{"formula": "gaseous Co(CO)2(NO)(py)", "case": "name: dicarbonyl(nitrosyl)(pyridine)cobalt", "xc": "G0W0@ωB97X-D3(BJ)//ωB97X-D3(BJ)", "remark": "not checked against measurements; spin-contaminated", "BE of occupied level 31 (levels counted from the highest, degeneracies grouped) [eV]": 19.8, "BE of occupied level 32 (levels counted from the highest, degeneracies grouped) [eV]": 21.3, "BE of occupied level 33 (levels counted from the highest, degeneracies grouped) [eV]": 21.5, "BE of occupied level 34 (levels counted from the highest, degeneracies grouped) [eV]": 25.0, "BE of occupied level 35 (levels counted from the highest, degeneracies grouped) [eV]": 26.0, "BE of occupied level 36 (levels counted from the highest, degeneracies grouped) [eV]": 30.0}
{"formula": "gaseous Cu(Me-amd)2", "case": "name: bis(N,N'-dimethylacetamidinato)copper", "xc": "G0W0@ωB97X-D3(BJ)//ωB97X-D3(BJ)", "remark": "not checked against measurements", "BE of occupied level 31 (levels counted from the highest, degeneracies grouped) [eV]": 15.8, "BE of occupied level 32 (levels counted from the highest, degeneracies grouped) [eV]": 15.8, "BE of occupied level 33 (levels counted from the highest, degeneracies grouped) [eV]": 16.0, "BE of occupied level 34 (levels counted from the highest, degeneracies grouped) [eV]": 16.1, "BE of occupied level 35 (levels counted from the highest, degeneracies grouped) [eV]": 16.9, "BE of occupied level 36 (levels counted from the highest, degeneracies grouped) [eV]": 20.8}
{"formula": "gaseous NiH(iPr-amd)", "case": "name: (N,N'-diisopropylacetamidinato)hydridonickel", "xc": "G0W0@ωB97X-D3(BJ)//ωB97X-D3(BJ)", "remark": "not checked against measurements", "BE of occupied level 31 (levels counted from the highest, degeneracies grouped) [eV]": 13.9, "BE of occupied level 32 (levels counted from the highest, degeneracies grouped) [eV]": 14.3, "BE of occupied level 33 (levels counted from the highest, degeneracies grouped) [eV]": 14.4, "BE of occupied level 34 (levels counted from the highest, degeneracies grouped) [eV]": 14.6, "BE of occupied level 35 (levels counted from the highest, degeneracies grouped) [eV]": 14.7, "BE of occupied level 36 (levels counted from the highest, degeneracies grouped) [eV]": 15.1}
{"formula": "gaseous NiF(dmap)", "case": "name: (1-dimethylamino-2-propoxo)fluoronickel", "xc": "G0W0@ωB97X-D3(BJ)//ωB97X-D3(BJ)", "remark": "not checked against measurements", "BE of occupied level 31 (levels counted from the highest, degeneracies grouped) [eV]": 15.9, "BE of occupied level 32 (levels counted from the highest, degeneracies grouped) [eV]": 16.0, "BE of occupied level 33 (levels counted from the highest, degeneracies grouped) [eV]": 16.6, "BE of occupied level 34 (levels counted from the highest, degeneracies grouped) [eV]": 16.6, "BE of occupied level 35 (levels counted from the highest, degeneracies grouped) [eV]": 17.1, "BE of occupied level 36 (levels counted from the highest, degeneracies grouped) [eV]": 17.3}